## orthorhombic NbTa2C3 (010) surface [Immm, orthorhombic], film 6.7 angstroms in thickness
LDA results
remark: doubtful: it includes the strain energy of another functional's geometry
surface energy: 1.93 J/m2

## GaBP2 [P-4m2], (100) surface, 15.8 Å film
PBE results
surface energy: 0.81 J/m2

## orthorhombic GaInSTe (100) surface [Pmn21, orthorhombic], film 6.1 angstroms in thickness
PBEsol results
surface energy: 0.53 J/m2

## hexagonal MgHf (11-20) surface [P-6m2, hexagonal], film 7.6 angstroms in thickness
PBE results
surface energy: 1.32 J/m2

## C54 TiGe2 [Fddd], (010) surface, 10.7 Å film
PBE results
remark: doubtful: it includes the strain energy of another functional's geometry
surface energy: 1.26 J/m2

## orthorhombic PbPdSr4 (100) surface [Pmn21, orthorhombic], film 8.0 angstroms in thickness
PET-OMat-S (machine-learned potential) results
surface energy: 0.34 J/m2

## orthorhombic SnTiPb2O6 (010) surface [Amm2, orthorhombic], film 8.0 angstroms in thickness
PBE results
surface energy: 0.51 J/m2

## tetragonal Nd2SbO2 (101) surface [I4/mmm, tetragonal], film 3.8 angstroms in thickness
SevenNet-l3i5 (machine-learned potential) results
surface energy: 0.69 J/m2

## W2Mo [I4/mmm], (001) surface, 14.2 Å film
EAM (force field) results
surface energy: 3.21 J/m2

## rhombohedral GeSiCSn (11-20) surface [R3m, rhombohedral], film 9.3 angstroms in thickness
PBE results
remark: doubtful: it includes the strain energy of another functional's geometry
surface energy: 1.04 J/m2

## ScLuO3 [C2/m], (001) surface, 5.9 Å film
MACE-MPA-0 (machine-learned potential) results
surface energy: 0.83 J/m2

## trigonal AlGa2As3 (11-20) surface [P3m1, trigonal], film 10.1 angstroms in thickness
CHGNet 0.3.0 (machine-learned potential) results
surface energy: 0.31 J/m2

## CdZnS2 [P3m1], (11-20) surface, 5.9 Å film
rev-vdW-DF2 results
surface energy: 0.48 J/m2

## orthorhombic PtCoSi2 (100) surface [Pmn21, orthorhombic], film 10.3 angstroms in thickness
PBEsol results
surface energy: 2.19 J/m2

## monoclinic ScGaO3 (001) surface [C2/m, monoclinic], film 11.7 angstroms in thickness
LDA results
remark: doubtful: it includes the strain energy of another functional's geometry
surface energy: 1.72 J/m2

## zinc-blende ZnS (110) surface, film 5.7 angstroms in thickness
PET-MAD-S 1.6 (machine-learned potential) results
surface energy: 0.59 J/m2

## B20 NiSi [P213], (001) surface, 6.8 Å film
PBEsol results
remark: doubtful: it includes the strain energy of another functional's geometry
surface energy: 1.21 J/m2

## TiGeSi [F222], (110) surface, 8.5 Å film
LDA results
remark: doubtful: it includes the strain energy of another functional's geometry
surface energy: 2.18 J/m2

## trigonal Mg2CaSb2 (10-11) surface [P-3m1, trigonal], film 7.1 angstroms in thickness
PBE results
remark: doubtful: it includes the strain energy of another functional's geometry
surface energy: 0.68 J/m2

## hexagonal CuAu (11-20) surface [P-6m2, hexagonal], film 4.3 angstroms in thickness
EAM (force field) results
surface energy: 1.74 J/m2

## hexagonal Hg (11-20) surface [P6/mmm, hexagonal], film 8.4 angstroms in thickness
PBEsol results
remark: doubtful: it includes the strain energy of another functional's geometry
surface energy: 0.41 J/m2

## rhombohedral AlYO3 (11-20) surface [R-3c, rhombohedral], film 8.0 angstroms in thickness
PBE results
surface energy: 1.21 J/m2

## tetragonal Fe2SrAs2 (101) surface [I4/mmm, tetragonal], film 3.8 angstroms in thickness
MACE-MPA-0 (machine-learned potential) results
surface energy: 1.09 J/m2

## tetragonal ordered CdS0.5Se0.5 (100) surface [P4/nmm, tetragonal], film 10.0 angstroms in thickness
r²SCAN results
surface energy: 0.66 J/m2

## trigonal MoSiC2 (11-20) surface [P3m1, trigonal], film 7.7 angstroms in thickness
r2SCAN+rVV10 results
remark: doubtful: it includes the strain energy of another functional's geometry
surface energy: 2.30 J/m2

## monoclinic Hg3Cd2Se2Te3 (010) surface [Cm, monoclinic], film 4.6 angstroms in thickness
MACE-MPA-0 (machine-learned potential) results
surface energy: 0.10 J/m2

## tetragonal LaNO4 (110) surface [I41/amd, tetragonal], film 5.0 angstroms in thickness
PBE results
surface energy: 0.44 J/m2

## MgO [Fm-3m], (110) surface, 7.4 Å film
PET-OMat-S (machine-learned potential) results
surface energy: 2.18 J/m2
experiment: MgO (Fm-3m): mean surface energy = 1 J/m² (298 K, in vacuum or inert gas)

## orthorhombic AlGa2As2Sb (100) surface [Imm2, orthorhombic], film 6.3 angstroms in thickness
PET-OMAD-S (machine-learned potential) results
surface energy: 0.64 J/m2

## marcasite FeTe2 (010) surface [Pnnm, orthorhombic], film 12.2 angstroms in thickness
LDA results
remark: doubtful
surface energy: 1.20 J/m2

## trigonal MoCrCN (11-20) surface [P3m1, trigonal], film 4.2 angstroms in thickness
PBE results
remark: doubtful
surface energy: 2.51 J/m2

## NbS2 [I41/amd], (001) surface, 11.9 Å film
PET-MAD-S 1.6 (machine-learned potential) results
surface energy: 0.69 J/m2